Calculated properties

Experiment gives LiAlSiO4 (eucryptite) a size of the birefringence of 0.014 (at 589 nm). Experiment gives LiAlSiO4 (α-eucryptite) a refractive index of 1.572 (single crystal, at 589 nm, single value). gamma-LiAlSiO4 was studied in r2SCAN, where its optical permittivity ε_opt equals 2.46, its ε_ionic equals 2.80, its RI equals 1.57, its optical birefringence equals 0.010, its sub-bandgap reflectance equals 0.049 and its high-frequency polarizability α∞ equals 6.30 Å³ per formula unit.
HgBeTe2 (I-42d) was studied in r2SCAN and r2SCAN+rVV10, where its optical permittivity ε_opt equals 9.46, its ε_ionic equals 5.19, its RI equals 3.08, its optical birefringence equals 0.165, its sub-bandgap reflectance equals 0.259 and its high-frequency polarizability α∞ equals 19.5 Å³ per formula unit.